Simulation summary

Compound	Space group	System	Method	Remark	Defect formation enthalpy ΔHf [eV]
Zr₃Pd₄Sb₄	P1, #1	neutral Sb vacancy (site 3 of 4), 33-atom cell, from the pure elements	PBEsol	-	3.09
Ca₂Pd₆Ge₃	P31m, #157	neutral Pd vacancy (10-fold site), 33-atom cell, from the pure elements	r2SCAN	-	1.40
SrCaCuGe₂Si	Fmmm, #69	neutral Sr vacancy, 24-atom cell, from the pure elements	r2SCAN+D3(BJ)	-	3.78
Li2ScMnS4	P2/m	neutral S vacancy (next to 3 Li, 2 Mn and 1 Sc), 32-atom cell, from the pure elements	r2SCAN+rVV10	doubtful: it includes the strain energy of another functional's geometry	1.44
Ag₂SnSbTe₄	P2/m, #10	neutral Te-on-Sb antisite defect, 32-atom cell, from the pure elements	PBEsol	-	0.37
Ti₃CrAl₂C₂	P3m1, #156	neutral Ti vacancy (site 1 of 3), 32-atom cell, from the pure elements	PET-OMat-S (machine-learned potential)	-	4.37
ScZr₂Au₆	C2/m, #12	neutral Sc-on-Au antisite defect (next to 5 Au, 3 Sc and 2 Zr), 27-atom cell, from the pure elements	PBEsol	-	0.96
TiCo₂NiSi₂	P2₁/m, #11	neutral Ni vacancy, 24-atom cell, from the pure elements	HSE06	doubtful: it includes the strain energy of another functional's geometry	1.69
CoPtNiSi₃	R3m, #160	neutral Pt vacancy, 24-atom cell, from the pure elements	HSE06	doubtful: it includes the strain energy of another functional's geometry	2.14
LaPd2O4	I41/a	neutral La vacancy, 28-atom cell, from the pure elements	PBEsol	-	11.23
Nb₂VPd₉	P4/mmm, #123	neutral Nb vacancy, 24-atom cell, from the pure elements	PBEsol	-	1.20
Hg₇ZnTe₈	Amm2, #38	neutral Te self-interstitial, 32-atom cell, from the pure elements	MACE-MPA-0 (machine-learned potential)	doubtful: the cell, or its vacuum, may be too small for this result	1.38